Calculated properties

crystal & symmetry & system & functional & remark & result \\
\hline
RhPdZnAl & #99 & at 6 gigapascals & HISS & without LO-TO splitting & ω$_{max}$(Γ) 358 cm⁻¹ \\
CdAs2 & I4122 & -1.5% biaxial strain in the (110) plane & PET-OMat-S (machine-learned potential) & - & atomic volume 26 A^3/atom \\
MgYSn2 & P4/mmm & - & PBEsol & - & lowest ω$_{opt}$(Γ) (< 0 if imaginary) 85.81 cm⁻¹; phonon contribution to the basal-plane electrical resistivity at 300 K 14.76 uOhm cm; c-axis resistivity due to electron-phonon scattering at 300 K 22.30 uOhm cm; λ$_{ep}$ 0.579; electron MFP at 300 K 7.081 nm \\
ZnGeN$_2$ & #122 & - & N12 & - & bulk modulus B$_0$ 181 GPa \\